tetragonal (P42/nmc) HfO₂ doped with 6.25 at.% Si (cation basis), in-plane lattice fixed to the polar phase's (111) plane at -3% biaxial strain, most stable orientation of this phase, one Hf₃₀Si₂O₆₄ special quasirandom structure; r²SCAN+rVV10 (remark: the tetragonal cell is distorted, and is tetragonal only on average); mean Born effective charge of Si 3.91 e; mean Born effective charge of Hf 5.13 e; mean Born effective charge of O -2.53 e